Calculated properties

1. BaH$_{3}$NSe$_{6}$Sr [P-62c, #190]: DFT-PBE (remark: doubtful: the cell and its end members may not have kept one structure) ΔE$_{mix}$ vs. P-62m Ba$_{2}$H$_{3}$NSe$_{6}$ and P-62m Sr$_{2}$H$_{3}$NSe$_{6}$ 4.969 meV per atom